{"compound": "Zr2C", "space_group": "P-3m1", "method": "PET-OMat-S (machine-learned potential)", "formation energy from the elements [eV/atom]": -0.65}
{"compound": "Mg6SeTe5", "space_group": "C2/m", "method": "SevenNet-0 (machine-learned potential)", "formation energy from the elements [eV/atom]": -0.88}